Formula & Symmetry & Case & Method & Remark & Result \\
\hline
Hf2 N2 O1 & I4/mmm & - & DFT-r2SCAN & - & energy above hull 46 meV/atom; cohesive energy 7.45 eV/atom; density 7.70 g/cm³; formation energy with spin-orbit coupling -2.422 eV/atom \\
C$_{19}$H$_{13}$BrO$_3$S & P-1 & Cl at the O position, 2i site at (0.25, 0.84, 0.4), in equilibrium with the host's decomposition products & r2SCAN+rVV10 with HSE06 band edges & - & formation energy with Fermi level in mid gap 1.56 eV \\
NaAlO2 & Pna21 & (010) surface, ending in O over NaAl & DFT-r2SCAN & - & outer atoms move out from slab middle (O) -0.05 Å \\
SrS3 & P-421m & F on S's site, site 4e at 0.18 0.68 0.47 & r2SCAN with HSE06 band edges & - & transition level above valence band (+1/0) 0.45 eV; transition level below conduction band (+1/0) 2.14 eV; transition level above valence band (0/-1) 0.92 eV; transition level below conduction band (0/-1) 1.66 eV \\
cadmium beryllium selenide CdBe$_2$Se$_3$ & Fdd2 & Al at the Be position, 8a (0, 0, 0.5), allowed μ$_i$ giving the lowest defect ΔH$_f$ & r2SCAN with HSE06 band edges & - & formation energy with Fermi level in mid gap 0.11 eV \\
Cd1 O10 Pb6 Te1 (011) & C222$_1$ & outermost layer 2 Pb (out of Pb$_2$O$_2$), subsurface 2 O (out of Pb$_2$O$_2$) and PbO, from the bulk band edges & DFT-r2SCAN & - & ionization potential 5.5 eV \\
CaMn2Ge2 & I4/mmm & neutral Ge vacancy, Ge-rich & DFT-r2SCAN & - & unrelaxed formation energy 2.23 eV; change of net moment 0.0 μB \\
chalcopyrite CuInS$_2$ & I-42d & H in an interstitial position & r2SCAN with HSE06 band edges & further charges may be stable & transition level above valence band (+1/-1) 1.13 eV; transition level below conduction band (+1/-1) 0.06 eV \\
barium silver telluride BaAg$_4$Te$_3$ & P4/mmm & (001)-oriented surface, outermost layer a half layer of Ba, subsurface Te & r2SCAN+rVV10 & - & outer atoms move out from slab middle (Ba) -0.83 Å \\
C4H14MnN8O6 & P-1 & (010) surface, ending in O (out of HO) over H (out of HO) and H & r2SCAN+rVV10 & - & surface energy 0.2 J/m² \\
B2 CoGa & Pm-3m & - & DFT-r2SCAN & - & nearest neighbours (Co–Ga) 2.47 Å \\
P1 S4 Sn1 Tl1 (010) & Pna2$_1$ & outermost layer Tl (out of TlPS), subsurface S, S, PS (out of TlPS), Sn, S, S, Sn, TlPS, S, S, S, S, TlPS and Sn, from the bulk band edges & DFT-HSE06 & - & ionization potential 5.2 eV \\
B-type Sc2O3 & C2/m & Al on Sc's site, site 4i at 0.47 0 0.18 & r2SCAN with HSE06 band edges & - & zero phonon line (electron capture at charge +1) 4.56 eV; relaxation energy (electron capture at charge +1) 1.30 eV; mean phonon energy (electron capture at charge +1) 55 meV; lower bound on the Huang Rhys factor (electron capture at charge +1) 23.9; classical barrier to nonradiative capture (electron capture at charge +1) 2.03 eV; emission peak if radiative (electron capture at charge +1) 3.25 eV \\
NaBeAs & P63/mmc & (11-24) surface, ending in NaBeAs over NaBeAs, from the bulk band edges & DFT-r2SCAN & - & electron affinity 2.8 eV \\
A-La$_2$O$_3$ & - & Ge at the La position paired with a vacancy on the La sublattice & DFT-HSE06 & some electrons of Ge_La–v_La(-6) may be the host's own; Ge_La–v_La(-6) may not be converged; Ge_La–v_La can rearrange into a lower defect; the host may rearrange around Ge_La–v_La(-6) & net spin moment (charge -6) 0 μB \\
Sc3Ni2Zn3 & P-62m & (11-20) surface, ending in 2 Sc over Zn & DFT-r2SCAN & - & work function 3.3 eV \\
O4 Sb2 Zn1 & P4$_2$/mbc & antisite Sb on the Zn sublattice & DD-RSH-CAM & - & transition level above valence band (+3/+1) 2.70 eV; transition level below conduction band (+3/+1) 1.65 eV; transition level above valence band (+1/-1) 3.87 eV; transition level below conduction band (+1/-1) 0.48 eV \\
H4 O4 P2 Zn1 & Pmma & - & r2SCAN+rVV10 & - & layer spacing in the crystal 7.23 Å; shortest contact between layers 2.58 Å \\
N6 Si2 Sr5 (11-1) & C2/c & outermost layer Sr, subsurface N & DFT-r2SCAN & - & surface energy 0.9 J/m² \\
Ba3 F3 N1 & P2$_1$/m & C at the N position, Δμ from equilibrium with the host's decomposition products & r2SCAN with HSE06 band edges & - & formation energy with Fermi level in mid gap 4.32 eV \\
Zr3TiO8 & I-42m & (101) surface, ending in O over Zr & DFT-r2SCAN & - & mean surface energy 1.49 J/m²; filled surface states above valence top 0.13 eV; empty surface states below conduction bottom 0.22 eV; mean tensile surface stress averaged over directions 1.4 N/m \\
ordered ZnSnAs$_{0.5}$P$_{1.5}$ & C2 & antisite Sn on the Zn sublattice, at the allowed chemical potentials that minimize its formation energy & r2SCAN with HSE06 band edges & - & formation energy with Fermi level in mid gap 0.87 eV \\
lead titanium oxide PbTi$_3$O$_7$ & P2$_1$/m & F at the O position, at (0.83, 0.25, 0.94), Wyckoff 2e, for the growth condition that minimizes the defect's E$_f$ & r2SCAN with HSE06 band edges & further charges may be stable & formation energy with Fermi level in mid gap -0.55 eV \\
K1 Pr1 S4 Si1 (001) & P2$_1$ & outermost layer K, subsurface S & r2SCAN+rVV10 & 4f levels left out & tensile surface stress averaged over directions 0.1 N/m \\